- W3MoS7Se (space group No. 6), point defect W(i)[0], simulation box of 24 atoms: HSE06 (remark: doubtful) total spin magnetic moment of the cell 0.000 Bohr magnetons, max. atomic spin moment ms 0.000 Bohr magnetons
- TaRu2Ge, (100) film, about 8 Å thick (on the ordered crystal's own axes): r²SCAN N(E) within ~0.2 eV of EF 0.809 states/eV per atom
- Ag2Zn3Al2 (space group No. 12): GGA-PBEsol N(E) within ~0.4 eV of EF 0.306 states/eV per atom
- Rb2In2As2O(010) surface (space group No. 12), d_slab = 4.3 Å: HSE06 conduction band minimum below the vacuum level 1.64 eV
- Au4Cu (space group I4/mmm), (101) surface, 8.5 Å film: GGA-PBEsol surface formation energy 1.33 J m-2; vs lab value: Cu0.2Au0.8 (alloy): mean surface energy = 1.14 J/m² (1123 K)
- AgSbTe2(010) surface (space group No. 12), d_slab = 4.3 Å: GGA-PBEsol conduction band minimum below the vacuum level 3.63 eV
- β-CoAl, point defect Mo(Co), 1 out of 16: HSEsol N(E) within ~0.4 eV of EF 0.191 states/eV per atom
- PtCuZn3Sn2 (space group No. 194), point defect V(Sn)[0], simulation box of 42 atoms: GGA-PBEsol N(E) within ~0.4 eV of EF 0.271 states/eV per atom
- Co2HfSi2 (space group No. 139), point defect Bi(Hf), 1 out of 5: HSE06 (remark: doubtful: it includes the strain energy of another functional's geometry) substitutional energy 4.84 eV
- Sn2NiF6 (space group No. 147): PBEsol+U net magnetic moment μ 0.22 Bohr magnetons per atom
- Zr2S3 (space group No. 163): r²SCAN N(E) within ~0.4 eV of EF 0.422 states/eV per atom
- YScSb2 (space group No. 164), point defect V(Sc)[0], 36-atom supercell, referenced to the pure elements: PET-MAD-S 1.6 (machine-learned potential) E_form 4.39 eV
- V2MoSi (space group No. 131), point defect Vac(Mo)[0], 32-atom supercell, referenced to the pure elements: GGA-PBEsol E_form 2.77 eV
- AuAl (space group Pnma), (100) surface, 15.5 Å film: GGA-PBEsol surface formation energy 1.28 J m-2
- Na6CdGe2(010) surface (space group No. 12), d_slab = 5.2 Å: HSE12s N(E) within ~0.2 eV of EF 0.198 states/eV per atom
- Y2MnPt3Al4 (space group No. 115), point defect V(Al)[0] (site 2 of 3), simulation box of 30 atoms: r²SCAN N(E) within ~0.4 eV of EF 0.562 states/eV per atom, degree of spin polarisation around EF -1.88 %, total spin magnetic moment of the cell 9.941 Bohr magnetons, max. atomic spin moment ms 3.829 Bohr magnetons
- HfZrO4 (space group No. 141), point defect V(Zr)[0], simulation box of 24 atoms: WC (remark: doubtful: the moment doesn't fit the electron count, so bands are partly filled on this k-mesh) total spin magnetic moment of the cell 3.737 Bohr magnetons, max. atomic spin moment ms 0.410 Bohr magnetons
- Sr3Au2 (space group No. 148), point defect In(Au), 1 out of 12: optB88-vdW (remark: doubtful: it includes the strain energy of another functional's geometry) substitutional energy 1.21 eV
- IrCo2Al(110) surface (space group No. 123), d_slab = 5.5 Å: HSE06 calculated Eg 0.00 eV
- Sn2Ge3Si7 (space group No. 6), point defect C(Ge) (site 2 of 3), 1 out of 6: rSCAN (remark: doubtful: it includes the strain energy of another functional's geometry) substitutional energy 1.98 eV
- HfPd3, thin film exposing the (0001) face, with a thickness of about 12 Å: r²SCAN calculated Eg 0.00 eV
- FeIr2(001) surface (space group No. 12), d_slab = 12.1 Å: r²SCAN+rVV10 (remark: not the ground state) N(E) within ~0.2 eV of EF 0.971 states/eV per atom, degree of spin polarisation around EF -4.35 %, max. atomic spin moment ms 3.367 Bohr magnetons
- Nb2RuAl3 (space group No. 194): HSE06 bulk modulus 182 GPa
- V5Si (space group No. 65): GGA-PBEsol formation energy from the elements -0.28 eV per atom
- Ta2AgAl3 (space group No. 194), point defect Al(Ag)[0], 36-atom supercell, referenced to the pure elements: PET-OMAD-S (machine-learned potential) E_form -0.10 eV
- Y6As5S (space group No. 12): GGA-PBEsol cell length a 6.992 Å, unit-cell edge length b 12.10 Å, unit-cell edge length c 6.990 Å
- CoPt3Ni3, thin film exposing the (010) face, thickness: approx. 7 Å, indexing: ordered cell: GGA-PBEsol cell length a 2.649 Å, unit-cell edge length b 18.59 Å, average nearest-neighbor distance 2.480 Å, out-of-plane distance between the outermost atoms 5.782 Å
- InGaPSb (space group No. 156), point defect Sn(P), 1 out of 9: HSE06 calculated widest band gap in the vicinity of the Fermi level 0.540 eV, calculated ε(lowest unoccupied) − ε(highest occupied) 0.000 eV
- Tm2Pd2In (space group No. 127): MS-B86bl N(E) within ~0.2 eV of EF 2.135 states/eV per atom, degree of spin polarisation around EF -75.68 %, max. atomic spin moment ms 1.531 Bohr magnetons
- Ta4Co5(100) surface (space group No. 139), d_slab = 16.0 Å: WC (remark: doubtful: it includes the strain energy of another functional's geometry) surface formation energy 3.54 J m-2
- Si5C3 (space group No. 156), point defect C(Si)[0] (site 5 of 5), simulation box of 32 atoms: rMS-RPBEl N(E) within ~0.4 eV of EF 0.140 states/eV per atom
- La2PtPd, (11-20) film, about 8 Å thick ({110} on the underlying cubic axes): r²SCAN N(E) within ~0.2 eV of EF 0.728 states/eV per atom